Simulation summary

MACE-MPA-0 (machine-learned potential) predicts that a (10-11)-oriented surface of ilmenite-type SnZnO3 (R-3) (8.9 Å film) has a surface energy per unit area of 1.5 J/m².

DFT-PBEsol predicts that the (11-20) surface of Pb2STe (R-3m) (8.9 Å film) (remark: doubtful: it includes the strain energy of another functional's geometry) has a surface energy per unit area of 0.3 J/m².

MEAM (force field) gives a (1 1 0)-oriented surface of Ni2FeMn (P4mm) (5.2 Å film) a surface energy per unit area of 1.9 J/m².

DFT-PBEsol gives a (1 1 0)-oriented surface of InKS2 (I-42d) (7.6 Å film) a surface energy per unit area of 0.4 J/m².

DFT-PBE gives a (11-20)-oriented surface of ordered In0.5Al0.5P0.5As0.5 (R3m) (4.0 Å film) (remark: doubtful: it includes the strain energy of another functional's geometry) a surface energy per unit area of 0.5 J/m².

DFT-PBE predicts that a (11-20)-oriented surface of BiNaF4 (R-3m) (4.1 Å film) has a surface energy per unit area of 0.2 J/m².

DFT-PBE gives a (1 1 0)-oriented surface of Au4Cr (I4/m) (9.2 Å film) a surface energy per unit area of 1.0 J/m².

DFT-r2SCAN gives a (1 0 0)-oriented surface of β-Ga2O3 (18.2 Å film) (remark: doubtful: it includes the strain energy of another functional's geometry) a surface energy per unit area of 0.7 J/m².

PET-MAD-S 1.6 (machine-learned potential) gives the (100) surface of LaIrSi3 (I4mm) (8.6 Å film) a surface energy per unit area of 1.3 J/m².

LDA+U gives a (0 0 1)-oriented surface of rutile-type VF2 (4.9 Å film) (remark: doubtful: it includes the strain energy of another functional's geometry) a surface energy per unit area of 1.5 J/m².

PBEsol+D3(BJ) gives a (1 1 0)-oriented surface of β-brass (ZnCu) (Pm-3m) (10.5 Å film) (remark: doubtful: it includes the strain energy of another functional's geometry) a surface energy per unit area of 2.3 J/m².

DFT-PBEsol predicts that a (1 0 0)-oriented surface of ordered TiSe0.5S0.5 (Imm2) (8.2 Å film) has a surface energy per unit area of 1.7 J/m².